GFN1-xTB (tight binding) predicts that a Ca_Pt center (site 1 of 3) in platinum(II) sulfide in P42/m, #84 (1 in 16) has a theoretical gap between filled and empty levels of 0.017 eV.
vdW-DF2 gives MgBi2O6 in P42/mnm a theoretical gap between filled and empty levels of 0.071 eV.
vdW-DF-cx gives a neutral V_Hf center (next to 6 S) in Hf2Sn3S4Se6 in P3m1, #156 (45-atom cell) a theoretical gap between filled and empty levels of 0.045 eV.
PBE0 predicts that a Zn_Li center in Li2CrF6 (lithium chromium fluoride) in P42/mnm, #136 (1 in 8) has a theoretical gap between filled and empty levels of 2.353 eV, a net spin moment of the cell of 9 μB and a largest spin moment on one atom of 2.574 μB.